Computed values

According to RPBE//rev-vdW-DF2, HCOOH(ads) → COOH(ads) + H(ads) on Ru(101̄5) at an O precoverage of 8.9 nm⁻² (1.35 nm² surface supercell) (remark: not checked against measurements; the search may have missed a lower arrangement of the layer) has a reaction energy relative to isolated adsorbed species, without coadsorbate interactions of 0.61 eV.
According to hybrid DFT (HSE06), a Ru-on-Zr substitution in zirconium silicate (space group I4₁/amd) (remark: less sure for a partly filled d or f shell; the host's gap may be too narrow) has a double donor level (+/2+) above Ev of 0.38 eV, a double donor level (+/2+) below Ec of 6.08 eV, a donor level (0/+) above Ev of 1.35 eV, a donor level (0/+) below Ec of 5.10 eV, an acceptor level (−/0) above Ev of 2.76 eV and an acceptor level (−/0) below Ec of 3.70 eV.
According to PBEsol on HSE06 geometries, the complex formed by an O interstitial and a Sc-on-Si substitution in 4H-silicon carbide (4H, charge +1, spin 1, on the quasi-cubic Si site, C1 symmetry) (remark: the ground state is unsure) has a N↑ − N↓ summed over all C atoms of 1.59 electrons, a N↑ − N↓ summed over all O atoms of 0.09 electrons, a N↑ − N↓ summed over all Sc atoms of 0.17 electrons and a N↑ − N↓ summed over all Si atoms of 0.15 electrons.
According to r²SCAN+rVV10, a 2-atom Mn cluster on clean beta-phase Si₃N₄(0001) (most stable cluster geometry obtained, surface reaction not included) (remark: this method missed its lab check; the flat form may be barely stable, or a saddle; the surface is metastable, as it has a lower form) has an energy gain per atom on clustering of isolated adatoms (positive if clustering is favorable) of -0.68 eV, a detachment energy of one atom to an isolated adatom of -1.37 eV and an energy released per atom on forming the adsorbed cluster from free gas-phase atoms (positive if exothermic) of 3.80 eV.
According to rev-vdW-DF2, an ordered monolayer of the phosphonic acid C8H19O3P (R-PO(OH)2 → RPO3H* + ½ H2, R = octyl) on bare Pd(111) surface (5.09 molecules/nm², 1 per cell) (remark: r2SCAN+rVV10's magnetism here may be an artefact) has a number of gauche defects in the chains of 0 per cell, a mean number of surface anchoring bonds of 2 per molecule and an average O(molecule)–Pd(surface) bond distance of 2.14 Å.
According to ωB97X-D3(BJ), the homogeneous gas reaction in which SiH(CH₃)₃ and SiH₄ swap ligands to yield SiH₂(CH₃)₂ and SiH₃CH₃ has a S(products) − S(reactants) at 298 K and 1 bar of 16.8 J/(mol K) and a ΔZPVE from reactants to products of 2.9 kJ mol⁻¹.
According to HSE06 on r²SCAN geometries, an In atom (neighbours O at 2.07, 2.16, 2.21 and 2.52 Å; H at 1.76 Å; nearest metal Ga at 3.08 Å; 1.76 Å from the defect) at an O vacancy holding one H (charge +1; as H on metal; the missing O was bonded to 2 In and 1 Zn; nearest metals In at 2.1 Å, Zn at 2.5 Å, Zn at 2.6 Å, In at 2.7 Å and Zn at 3.2 Å) in amorphous In-Ga-Zn oxide (In:Ga:Zn = 2:1:2) (remark: such values missed their lab check, which had only other elements; a learned potential made the glass) has a ¹¹⁵In nuclear quadrupole coupling constant (C_Q) of -408 MHz and an electric-field-gradient (EFG) asymmetry η of 0.16.
According to CCSD(T)//ωB97X-D3(BJ), the gas-phase dissociative electron attachment e⁻ + AlCl2(StBu) → AlCl2 + StBu⁻ (remark: not checked against measurements) has a 0 K thermochemical limit for the reaction of 1.81 eV.
According to RPBE on r²SCAN geometries, Rh diffusion by exchange with a vacancy in RuTi (space group Pm3̄m) (starting from an Rh_Ti–V_Ti pair, whose minimum-energy arrangement puts Rh on the Ru sublattice) (remark: not checked against measurements; an upper bound; activation energies built on it missed their lab check) has an activation energy for migration in three dimensions of 2.36 eV and a peak energy of the highest impurity–vacancy exchange step, measured from the most strongly bound impurity–vacancy pair of 0.97 eV.
At the DFT (r2SCAN) level, the complex formed by a S-on-N substitution and a B-on-Ga substitution in α-gallium nitride (charge +1, Cs symmetry, atom: the defect's B, with 3 N and 1 S as neighbours) shows an Einstein frequency along the stiffest axis (all other atoms fixed) of 703 cm-1, an Einstein-oscillator wavenumber ν̃_E for one atom vibrating along its second-stiffest axis in an otherwise rigid lattice of 680 cm-1 and an Einstein-oscillator wavenumber ν̃_E for one atom vibrating along its axis of smallest force constant in an otherwise rigid lattice of 577 cm-1.
According to DD-PBE0 on HSE06 geometries, the complex formed by a Zn-on-Al substitution and a Mg-on-Al substitution in 2H-aluminum nitride (charge +1, spin 3/2, about C1 symmetry, nucleus: Al with 4 N at 1.87 to 1.91 Å, 1.91 Å from the atom with the most spin, mean of 2 alike) (remark: the ground state is unsure) has a ²⁷Al nuclear quadrupole coupling constant (NQCC) of 5.47 MHz and a spin-up minus spin-down electron count in the atom's Voronoi cell of -0.004 electrons.
At the RPBE//r²SCAN+rVV10 level, the reaction (O)2SiH(NMe2)* + H2O → (O)2SiH(OH)* + HNMe2 (co-reactant's ligand exchange; following O-H* + SiH(NMe2)3 → O-SiH(NMe2)2* + HNMe2 and then O-H* + O-SiH(NMe2)2* → (O)2SiH(NMe2)* + HNMe2; the grafted Si is bonded to two O of the surface) on a-SiO₂ slab with a surface OH concentration of 4.1 per nm² (1.45 nm² surface cell) (remark: r2SCAN+rVV10 missed its lab check on barriers; one patch of a glass that a learned potential made) shows an energy barrier relative to the adsorbed reactants of 0.79 eV, a transition state energy ETS referenced to the non-interacting reactants of 0.70 eV, a reverse activation barrier Ea,r with respect to the adsorbed products of 1.36 eV and a largest energy rise from any state to any later state along the reaction coordinate, including product desorption of 0.79 eV.
According to r²SCAN+rVV10, a rearranged form of hydroxylated tetragonal SrTiO3(001), SrO-ended, with OH that bridge two Sr and lattice OH, after replacing 5.0 OH per nm² by Br (1.21 nm² cell) (remark: a rebuilt layer, which a real surface needn't reach) has an average Bader charge, before surface modification, on surface Sr atoms that receive 2 added Br of 1.63 e, a Q_Bader (mean, after modification) of surface Sr bonded to 2 added Br of 1.61 e, an initial mean bond distance to back-bonded O neighbors, intact bonds, for surface Sr that takes up 2 added Br of 2.625 Å and a ⟨d(Sr–O)⟩ of the intact back bonds after modification for surface Sr bonded to 2 of the added Br atoms of 2.644 Å.
At the LAK on r²SCAN geometries level, a Ga atom (bonded to 4 O; 2.69 Å from the defect) at an O vacancy (charge +2; the missing O was bonded to 2 Ga and 1 Zn; nearest metals Ga at 2.5 Å, Zn at 2.7 Å, Ga at 2.7 Å, Ga at 2.9 Å and Ga at 3.1 Å) in amorphous In-Ga-Zn-O (In:Ga:Zn = 1:2:1) (remark: such values missed their lab check; a learned potential made the glass) shows a ⁷¹Ga QCC (C_Q) of 27.8 MHz.
At the RPBE-D3//r²SCAN+rVV10 level, GaEt3 adsorbed on bare rutile SnO2(110) (molecularly adsorbed at 0.78 per nm²) (remark: not checked against measurements; its spin isn't that in which it was relaxed; partly dissociated, with a bond stretched by over 18%; the gap nearly closes, so it's sensitive to the cell and method; depends on the slab's thickness; at best metastable, as a reacted form is lower in r2SCAN+rVV10) shows a binding energy to the surface (negative if bound) of -1.43 eV.
At the rev-vdW-DF2 level, SiF₄(a) → SiF₃(a) + F(a) on Si-terminated NbSi₂(101̄2) predosed to a coverage of 5.2 Cl atoms/nm² (1.53 nm² surface supercell) shows a breaking Si-F bond distance at the TS of 1.71 Å, a TS imaginary mode frequency with a frozen slab (absolute value) of 61 cm-1, a transition-state net Bader charge of the adsorbate of -0.40 e and a zero-point energy contribution to the forward activation barrier of -0.04 eV.
According to DFT (r2SCAN), a Mg-on-Hf substitution in tetragonal hafnia has a displacement of Mg from the lattice site in charge state 0 of 0.18 Å.
At the HSE06+rVV10 on r²SCAN+rVV10 geometries level, one Zr atom on free-standing monolayer 1H-MoS2 with O in place of both S atoms of one column (where it lands, in a periodic sheet of 81 atoms) shows a HOMO level, with the atom-side vacuum level as zero of -4.50 eV and an E_LUMO vs. vacuum level on the side with the atom of -3.80 eV.
According to harmonic transition-state theory on r²SCAN+rVV10//rev-vdW-DF2, dissociation of adsorbed SiH₃N(CH₃)₂ into adsorbed N(CH₃)₂ and SiH₃ on the Si-terminated (112) surface of tetragonal MoSi₂ carrying 8.1 Cl atoms per nm² (1.24 nm² surface supercell) (remark: the same calculation in rev-vdW-DF2 missed its lab check on clean surfaces' barriers; the surface itself rearranges; the layer has a lower arrangement that the search missed; the layer rearranges into a higher form than its reference, and a lower one may exist; may include a further rebuilding of the surface; may be too fast, as any rise to the separated fragments isn't counted) has a base-10 logarithm of the forward reaction rate constant in s⁻¹ at 200 °C of -26.2, a base-10 logarithm of the forward reaction rate constant in s⁻¹ at 300 °C of -19.8 and a base-10 logarithm of the forward reaction rate constant in s⁻¹ at 400 °C of -15.3.
At the r²SCAN with a full core hole level, an O atom (neighbours Zn at 1.92 Å (which has 4 O), Zn at 1.99 Å (4 O), Zn at 2.06 Å (4 O), In at 2.28 Å (6 O)) in amorphous In-Zn-O with In:Zn = 1:2 (quenched structure 5, no defects, broadening of 1 eV, energy axis shifted so the ZnO peak matches experiment) (remark: not checked against measurements; a learned potential made the glass) shows an O K-edge XANES peak height (absolute cross section, peak 1 of 3) of 1.10 Mb, an oxygen K-edge photoabsorption cross section at peak 2 of 3 of 0.76 Mb and an O K-edge absorption cross section at the 3rd of 3 peaks of 0.43 Mb.
At the PBE0-D3(BJ)//ωB97X-D3(BJ) level, the gas-phase dissociative ionization e⁻ + Ge(NH2)(dmamp) → Ge(dmamp) + NH2⁺ + 2 e⁻ (dmamp: 1-dimethylamino-2-methyl-2-propoxo) (remark: not checked against measurements) shows a 0 K thermochemical limit for the reaction of 14.47 eV.
According to r²SCAN on PBEsol geometries, a random distribution of Ag on the Ru sublattice of ruthenium aluminide (space group Pm3̄m) (6% of Ru sites, equivalent to 2.8 per 100 total lattice sites) has a g(EF), electronic density of states per atom at the Fermi level of 0.71 states/(eV atom).
According to DFT (r2SCAN), near-interfacial H_i defect in an a-HfO₂/a-Al₂O₃ stack (1.1 Å into the amorphous Al₂O₃ from interface 1, bonded to 1 O in charge +1 and to 1 Al + 1 Hf in charge -1, EF at the VBM of amorphous HfO₂, vs. H₂ molecules) (remark: one site in one model; its depth differs with its charge; not checked against measurements) has a defect formation energy E_f for q = +1 of -2.35 eV.
According to detailed balance with unit sticking on r²SCAN+rVV10//rev-vdW-DF2, a CH₂CCHC(CH₂)OH surface species on NiSi(010) with Ni and Si in the outermost layer (axis lengths b < a < c) (remark: the same calculation in rev-vdW-DF2 missed its lab check on binding energies) has a log10(kd/s⁻¹) for desorption at 200 °C of -22.0, a log10(kd/s⁻¹) for desorption at 300 °C of -14.7 and a log10(kd/s⁻¹) for desorption at 400 °C of -9.6.